At the transition-state theory on rev-vdW-DF2//r2SCAN+rVV10 level, the reaction Mo(CO)6 → Mo(CO)5* + CO* at a full inhibitor layer of 1-hexyne (bound by BuCCH → C6H9* + ½ H2; 5.6 per nm²), less one molecule per cell, on clean (100) surface of TiN (1.78 nm² periodic slab, gas held at 10 Pa) (remark: not checked against measurements; from a constrained structure, not a true saddle; with estimated vibrations) shows an Arrhenius Ea of the reaction from the adsorbed state at 250 °C of 1.50 eV, a base-10 logarithm of the unimolecular rate constant from the adsorbed state in s⁻¹ at 250 °C of -3.9, a lg(k_rev/s⁻¹), T = 250 °C of 6.7 and a log10 of the site-normalized forward reaction rate in s⁻¹ at 250 °C, treating the reaction as irreversible of -12.3.
At the rev-vdW-DF2//r2SCAN+rVV10 level, the reaction Si-H* + Hf(NEtMe)4 → Si-Hf(NEtMe)3* + HNEtMe (Hf(NEtMe)4 = tetrakis(ethylmethylamido)hafnium) on (2×1)-reconstructed Si(100) with each dimer capped by one OH and one H (OH groups all on the same side of the row) (A = 1.18 nm² per cell) (remark: not checked against measurements) shows an energy of the adsorbed products relative to the separated reactants of -0.46 eV, a reaction energy from the separated reactants to the separated products of -0.19 eV and an energy required to desorb the gaseous product of 0.27 eV.
At the transition-state theory on r2SCAN+rVV10 level, (2,4-dimethylpentadienyl)(ethylcyclopentadienyl)ruthenium adsorbed on pristine Mo(110) (A = 1.12 nm² per cell) (remark: crowded by its periodic images; the adsorbed molecule has a nearly broken bond) shows an Arrhenius desorption activation energy of the intact molecule at 250 °C of 4.12 eV, a log10 A (s⁻¹), molecular desorption, 250 °C of 18.8, a log10 of the rate coefficient for molecular desorption in s⁻¹ at 150 °C of -30.2, a log10 of the rate coefficient for molecular desorption in s⁻¹ at 250 °C of -20.8, a log10 of the rate coefficient for molecular desorption in s⁻¹ at 350 °C of -14.5 and a log10 of the rate coefficient for molecular desorption in s⁻¹ at 450 °C of -9.9.
At the optB88-vdW//r2SCAN+rVV10 level, tricarbonyl(trimethylenemethane)ruthenium adsorbed on a full inhibitor layer of aniline (bound by aniline → C6H6N* + ½ H2; 3.9 per nm²), less one molecule per cell, on pristine Cu(100) (A = 1.01 nm² per cell) (remark: not checked against measurements) shows an adsorption energy for molecular (undissociated) adsorption, negative if favourable of -0.83 eV.
According to r2SCAN+rVV10, tetrakis(dimethylamido)hafnium adsorbed on a full inhibitor layer of octylphosphonic acid (bound by OctPO3H2 → PC8H18O3* + ½ H2; 5.4 per nm²), less one molecule per cell, on pristine W(110) (A = 1.48 nm² per cell) (remark: not checked against measurements; the reference layer relaxed to a lower form) has an adsorption energy for molecular (undissociated) adsorption, negative if favourable of -0.56 eV.
At the transition-state theory on rev-vdW-DF2//r2SCAN+rVV10 level, (cyclopentadienyl)tris(dimethylamido)hafnium adsorbed on a full inhibitor layer of (dimethylamino)dimethyl(octyl)silane (bound by SiMe2(nOct)(NMe2) + H* → SiC10H23* + C2H7N; 2.8 per nm²) on a-SiO2 with an OH site density of 4.1 sites/nm² (A = 1.45 nm² per cell) (remark: not checked against measurements; one patch of a glass that a learned potential made; the slab has a lower form; with estimated vibrations) shows an Arrhenius desorption activation energy of the intact molecule at 250 °C of 0.88 eV, a log10 of the rate coefficient for molecular desorption in s⁻¹ at 150 °C of 8.6, a log10 of the rate coefficient for molecular desorption in s⁻¹ at 250 °C of 10.6 and a log10 of the rate coefficient for molecular desorption in s⁻¹ at 350 °C of 12.0.
At the transition-state theory on optB88-vdW//r2SCAN+rVV10 level, the reaction O-H* + MoCl5 → O-MoCl4* + HCl at a full inhibitor layer of bis(dimethylamino)dimethylsilane (bound by SiMe2(NMe2)2 + H* → SiC4H12N* + C2H7N; 2.0 per nm²), less one molecule per cell, on amorphous MoO3 slab with a surface OH density of 4.1 per nm², modeling the native oxide on molybdenum (1.46 nm² periodic slab, gas held at 10 Pa) (remark: not checked against measurements; from a constrained structure, not a true saddle; one patch of a glass that a learned potential made; the reference layer relaxed to a lower form; the top may be a constrained point on the way into the layer; with estimated vibrations) shows an Arrhenius Ea of the reaction from the adsorbed state at 400 °C of 0.43 eV, a base-10 logarithm of the unimolecular rate constant from the adsorbed state in s⁻¹ at 400 °C of 10.0, a lg(k_rev/s⁻¹), T = 400 °C of 11.8 and a log10 of the reaction probability per impingement at T = 400 °C of 0.0.
According to RPBE//r2SCAN+rVV10, dichlorobis(cyclopentadienyl)hafnium adsorbed on bare cubic TaN(100), distorted (1.54 nm² cell) (remark: not checked against measurements; a structure isn't fully relaxed; its electronic state is in doubt; the ideal slab's distortion is peculiar to this cell) has an adsorption energy for molecular (undissociated) adsorption, negative if favourable of -0.07 eV.